DFT results

Formula  Space group  Case  Theory  Remark  Electron work function [eV]
rhombohedral SrAu2Cu(10-10)  R-3m  film 5.1 angstroms in thickness  r²SCAN  -  3.21
rhombohedral Li4SrBi2(10-10)  R-3m  film 6.9 angstroms in thickness  TASK  doubtful  2.69